PBEsol run on PtCrSb2 (space group P-3m1) finished: bulk modulus = 102 GPa
r²SCAN run on BeCd4Se2Te3 (space group Cm), (010) surface plane, 8.6-Å-thick slab finished: surface energy = 0.28 J/m²